Calculated properties

According to r²SCAN+SOC, Sr₃P₂S₈ [R3̄c] has a spin-splitting energy ΔE (VB) of 0.00 meV, a VB spin-splitting coefficient α of 0.00 eV Å, a spin-splitting energy ΔE (CB) of 0.00 meV and a CB spin-splitting coefficient α of 0.00 eV Å.
At the r²SCAN+SOC level, RbNaBeCl4 [P21/m] shows a spin-splitting energy ΔE (VB) of 0.00 meV, a VB spin-splitting coefficient α of 0.00 eV Å, a spin-splitting energy ΔE (CB) of 0.00 meV and a CB spin-splitting coefficient α of 0.00 eV Å.
According to r²SCAN+SOC, NbHSeS [R3m] has a spin-splitting energy ΔE (VB) of 93 meV and a spin-splitting energy ΔE (CB) of 26 meV.
According to r²SCAN+SOC, ZrP₂S₆ [Fdd2] has a spin-splitting energy ΔE (VB) of 4 meV and a spin-splitting energy ΔE (CB) of 0.00 meV.
At the r²SCAN+SOC level, Tl₂BaSe₂ [R3̄m] shows a spin-splitting energy ΔE (VB) of 0.00 meV, a VB spin-splitting coefficient α of 0.00 eV Å, a spin-splitting energy ΔE (CB) of 0.00 meV and a CB spin-splitting coefficient α of 0.00 eV Å.
According to r²SCAN+SOC, Cs2RbSn2F7 [C2/m] has a spin-splitting energy ΔE (VB) of 0.00 meV, a VB spin-splitting coefficient α of 0.00 eV Å, a spin-splitting energy ΔE (CB) of 0.00 meV and a CB spin-splitting coefficient α of 0.00 eV Å.
At the r²SCAN+SOC level, C₁₀H₁₆O₄ [P1̄] shows a spin-splitting energy ΔE (VB) of 0.00 meV, a VB spin-splitting coefficient α of 0.00 eV Å, a spin-splitting energy ΔE (CB) of 0.00 meV and a CB spin-splitting coefficient α of 0.00 eV Å.
At the r²SCAN+SOC level, CsK₂Na₃Br₆ [C2/m] shows a spin-splitting energy ΔE (VB) of 0.00 meV, a VB spin-splitting coefficient α of 0.00 eV Å, a spin-splitting energy ΔE (CB) of 0.00 meV and a CB spin-splitting coefficient α of 0.00 eV Å.
According to r²SCAN+SOC, TlBaVO4 [Pnma] has a spin-splitting energy ΔE (VB) of 0.00 meV, a VB spin-splitting coefficient α of 0.00 eV Å, a spin-splitting energy ΔE (CB) of 0.00 meV and a CB spin-splitting coefficient α of 0.00 eV Å.
According to r²SCAN+SOC, C5H9N3O [P21/c] has a spin-splitting energy ΔE (VB) of 0.00 meV, a VB spin-splitting coefficient α of 0.00 eV Å, a spin-splitting energy ΔE (CB) of 0.00 meV and a CB spin-splitting coefficient α of 0.00 eV Å.
At the r²SCAN+SOC level, K₄HI₂Cl [P2/m] shows a spin-splitting energy ΔE (VB) of 0.00 meV, a VB spin-splitting coefficient α of 0.00 eV Å, a spin-splitting energy ΔE (CB) of 0.00 meV and a CB spin-splitting coefficient α of 0.00 eV Å.
At the r²SCAN+SOC level, C4H8CdCl2N8 [P21/c] shows a spin-splitting energy ΔE (VB) of 0.00 meV, a VB spin-splitting coefficient α of 0.00 eV Å, a spin-splitting energy ΔE (CB) of 0.00 meV and a CB spin-splitting coefficient α of 0.00 eV Å.
At the r²SCAN+SOC level, AgGaGe₂Se₆ [Cc] shows a spin-splitting energy ΔE (VB) of 20 meV, a spin-splitting energy ΔE (CB) of 2 meV and a CB spin-splitting coefficient α of 0.10 eV Å.
According to r²SCAN+SOC, C₁₈H₁₈N₄O₄ [P1̄] has a spin-splitting energy ΔE (VB) of 0.00 meV, a VB spin-splitting coefficient α of 0.00 eV Å, a spin-splitting energy ΔE (CB) of 0.00 meV and a CB spin-splitting coefficient α of 0.00 eV Å.
According to r²SCAN+SOC, TlCu7S4 [P4/n] has a spin-splitting energy ΔE (VB) of 0.00 meV, a VB spin-splitting coefficient α of 0.00 eV Å, a spin-splitting energy ΔE (CB) of 0.00 meV and a CB spin-splitting coefficient α of 0.00 eV Å.
According to r²SCAN+SOC, CaTi₂O₅ [Cmcm] has a spin-splitting energy ΔE (VB) of 0.00 meV, a VB spin-splitting coefficient α of 0.00 eV Å, a spin-splitting energy ΔE (CB) of 0.00 meV and a CB spin-splitting coefficient α of 0.00 eV Å.
According to r²SCAN+SOC, Ba3TaAs3O [Pnma] has a spin-splitting energy ΔE (VB) of 0.00 meV, a VB spin-splitting coefficient α of 0.00 eV Å, a spin-splitting energy ΔE (CB) of 0.00 meV and a CB spin-splitting coefficient α of 0.00 eV Å.
At the r²SCAN+SOC level, NaInGa₂Cl₈ [P3̄] shows a spin-splitting energy ΔE (VB) of 0.00 meV, a VB spin-splitting coefficient α of 0.00 eV Å, a spin-splitting energy ΔE (CB) of 0.00 meV and a CB spin-splitting coefficient α of 0.00 eV Å.
According to r²SCAN+SOC, C₁₇H₁₄O₃S₂ [P1̄] has a spin-splitting energy ΔE (VB) of 0.00 meV, a VB spin-splitting coefficient α of 0.00 eV Å, a spin-splitting energy ΔE (CB) of 0.00 meV and a CB spin-splitting coefficient α of 0.00 eV Å.
According to r²SCAN+SOC, CH₅N₅O₆PbS [P1̄] has a spin-splitting energy ΔE (VB) of 0.00 meV, a VB spin-splitting coefficient α of 0.00 eV Å, a spin-splitting energy ΔE (CB) of 0.00 meV and a CB spin-splitting coefficient α of 0.00 eV Å.
According to r²SCAN+SOC, RbTl₃In₂Br₆ [C2/m] has a spin-splitting energy ΔE (VB) of 0.00 meV, a VB spin-splitting coefficient α of 0.00 eV Å, a spin-splitting energy ΔE (CB) of 0.00 meV and a CB spin-splitting coefficient α of 0.00 eV Å.
At the r²SCAN+SOC level, C12H8FeN10 [C2/m] shows a spin-splitting energy ΔE (VB) of 0.00 meV, a VB spin-splitting coefficient α of 0.00 eV Å, a spin-splitting energy ΔE (CB) of 0.00 meV and a CB spin-splitting coefficient α of 0.00 eV Å.
According to r²SCAN+SOC, Ca₁₁Si₄O₁₈S [I4/mmm] has a spin-splitting energy ΔE (VB) of 0.00 meV, a VB spin-splitting coefficient α of 0.00 eV Å, a spin-splitting energy ΔE (CB) of 0.00 meV and a CB spin-splitting coefficient α of 0.00 eV Å.
According to r²SCAN+SOC, Na₂TlAgF₆ [R3] has a spin-splitting energy ΔE (VB) of 12 meV, a VB spin-splitting coefficient α of 0.08 eV Å and a spin-splitting energy ΔE (CB) of 0.00 meV.